crystal, symmetry, case, theory, remark, result, experimental value
HfSiO4, I4_1/amd, "-3% strain along [110], no Poisson relaxation", HSE06, -, calculated electronic band gap 7.33 eV, unstrained HfSiO4 (amorphous): band gap 6.0 eV
Sc3Ru2Cd, P4/mmm, -, SG4, doubtful, mean density of states in a window of roughly ±0.2 eV centred on EF 0.657 states/eV per atom, -
Ba2CaS3, Immm, -, MACE-MPA-0 (machine-learned potential), -, bulk elastic modulus 44 GPa, -
Pd7Ag, Fm-3m, -, GFN1-xTB (tight binding), without LO-TO splitting, highest optical phonon frequency at Γ 203 cm^-1, -
PtZnF6, R-3, on the lattice of PtHgF6, r2SCAN, doubtful: two programs disagree under PBEsol, refractive index difference ne − no 0.063, -
ordered In0.875Al0.125Sb, R3m, -, r2SCAN, -, calculated Eg^dir 0.199 eV, -
ordered YIn1.5Al1.5, Pmmm, -, PBEsol, -, frequency of the lowest Γ-point optical mode (negative values denote imaginary frequencies) 78.45 cm^-1; λep 0.355; average distance an electron travels between collisions at 300 K 11.50 nm, -
Cd2MgZn3Te6, P1, -, LDA, -, effective mass of electrons 0.08 m₀, -
ordered Mg0.25Cd0.5Hg0.25S, Amm2, -, LDA, -, effective mass of electrons 0.09 m₀, -
GeHf2Te3, P-3m1, -, HSE06, -, mean density of states in a window of roughly ±0.2 eV centred on EF 0.536 states/eV per atom; Hill shear modulus 16.22 GPa; E_Hill 43.24 GPa; Hill-averaged Poisson ratio 0.333; polycrystalline longitudinal sound velocity 2.710 km s⁻¹; isotropic aggregate VS 1.357 km s⁻¹, -
TiW3, Immm, -, HSE06, without LO-TO splitting, highest optical phonon frequency at Γ 307 cm^-1, -
ordered Ca0.2Sr0.8Se0.6S0.4, Cm, -, r2SCAN, doubtful, effective mass of electrons 0.41 m₀, -
M-YTaO4, -, +1% uniaxial deformation along [100], r2SCAN, -, E(ε) − E(0) 0.703 meV atom⁻¹; applied uniaxial stress (σ > 0 for tension) 1.834 GPa, -
BeCu2SiTe4, I-4, -, r2SCAN50+SOC, -, cell volume per atom 24.9 Å³/atom, -
LaLiSTe, R-3m, -, LDA, -, harmonic average of the effective mass of holes over crystal directions 0.841 m₀, -
Al2SnSe, I-42d, -, M08-SO, -, calculated Eg^dir 3.457 eV, -